DFT results

formula; functional; remark; ΔE for adatom–surface atom exchange [eV]
single W adatom on 1 ML pseudomorphic Pd/Cu(100); r2SCAN+rVV10; "a lower site may have been missed; the adatom is metastable, as it's lower once it enters or rearranges the surface; the adatom is partly embedded, or the surface buckles under it; probably depends on the cell's size; the added element's arrangement is assumed"; -1.756
single Co adatom on Ta(110) with Si in a quarter of its top layer; r2SCAN+rVV10; "the adatom is metastable, as it's lower once it enters or rearranges the surface; probably depends on the cell's size; the added element's arrangement is assumed"; -0.278